DFT results

HSE06 (relaxed in HSE06) run on an O vacancy holding one H in amorphous In-W oxide (In:W = 5:1), mean over sites (remark: a learned potential made the glass; not checked against measurements; only 6 of 12 sites gave a value) finished: reaction energy (eV/H) for vacancy filling from gaseous H2, empty q = +2, filled q = +1, Fermi level pinned at the CBM, negative = favorable = -0.60 eV